Calculated properties

Formula, Space group, Method, Result
ordered TiTe1.5Se0.5, Pm, r²SCAN+rVV10, average QTAIM charge of Ti 1.53 e; average QTAIM charge of Te -0.71 e; average QTAIM charge of Se -0.95 e
Cs4US5, I4, r²SCAN+rVV10, average QTAIM charge of Cs 0.80 e; average QTAIM charge of U 2.16 e; average QTAIM charge of S -1.07 e